[r2SCAN] AlFe₆Ge (123̄8) surface (R3̄m, rhombohedral): surface energy per unit area = 2.0 J/m^2
[r2SCAN+U] V₂Mn₂BaO₈ (110) surface (I4₁/acd, tetragonal): surface energy per unit area = 0.9 J/m^2
[r2SCAN] Pt₈Ge (411) surface (I4/mmm, tetragonal): surface energy per unit area = 1.7 J/m^2
[r2SCAN] PdSr₄O₆ (112̄0) surface (R3̄c, rhombohedral): surface energy per unit area = 0.9 J/m^2
[r2SCAN+rVV10] BiTeSe4 (P2/m), (100) surface: surface energy per unit area = 0.2 J/m^2
[r2SCAN] hcp Dy (0001) surface (P6₃/mmc, hexagonal): surface energy per unit area = 1.0 J/m^2
[r2SCAN+rVV10] SnBeSb₂ (116) surface (I4̄2d, tetragonal): surface energy per unit area = 0.8 J/m^2
[r2SCAN] orthorhombic ZrCaO₃ (010) surface (Pnma, orthorhombic): surface energy per unit area = 1.3 J/m^2
[r2SCAN] Th₂NdN₃ (103) surface (Fddd, orthorhombic): surface energy per unit area = 1.1 J/m^2
[r2SCAN+rVV10] Zn₄MgSe₅ (132) surface (I4̄, tetragonal): surface energy per unit area = 0.6 J/m^2
[r2SCAN] Zn₁₆Si₁₆Sb₃₁P (100) surface (C2, monoclinic) (remark: may be polar): surface energy per unit area = 0.7 J/m^2
[r2SCAN] half-Heusler ScPtSb (F-43m), (100) surface: surface energy per unit area = 1.4 J/m^2
[r2SCAN] Ca3Pd4As4 (Pmmm), (001) surface: surface energy per unit area = 1.0 J/m^2
[r2SCAN] SnCs₂Ge₃O₉ (0001) surface (P6₃/m, hexagonal) (remark: perhaps lowered by a distortion): surface energy per unit area = 1.0 J/m^2
[r2SCAN] Y12Bi3AsO28 (C2/m), (101) surface: surface energy per unit area = 1.0 J/m^2
[r2SCAN+rVV10] BiAg₃Te₄ (111) surface (C2/m, monoclinic): surface energy per unit area = 0.4 J/m^2